| crystal | system | method | remark | result |
|---|---|---|---|---|
| a-SiO2 (4.1 OH/nm²) | band of the antisymmetric C-H stretch of CH3 bonded to O (4 modes per cell) at the reacting site after the step O-H* + Si(nPr)(OMe)3 → O-Si(nPr)(OMe)2* + MeOH, A_cell = 1.5 nm² | r2SCAN+rVV10 | one small patch, and a learned potential made the glass; the product may have lower forms | ⟨d⟩ of the stretching bonds 1.092 Å; longitudinal Cartesian force constant between the bonded atoms 30.4 eV/Å² |
| Si(001)-2×1 with all other surface sites capped by H | band of the Ge-C stretch of CH3 bonded to Ge (one mode per cell) at the reacting site after the step SiH3CH3(g) → SiH3* + CH3* (at neighbouring atoms of two dimers in one row (bare Ge and bare Ge)), A_cell = 2.4 nm² | rev-vdW-DF2 | the product may have lower forms | ⟨d⟩ of the stretching bonds 1.983 Å |